Q: What does rev-vdW-DF2 give for the CH2CHCH2 adsorbate on the silicon-terminated (111) face of NiSi2 already covered by 2.6 additional silicon atoms per square nanometer (1.15 nm² cell)?
A: The nearest-neighbour C_ads–Si_surf distance is 1.93 Å, the longest C–H bond in the adsorbed species is 1.11 Å and the longest intra-adsorbate C-C bond length is 1.57 Å.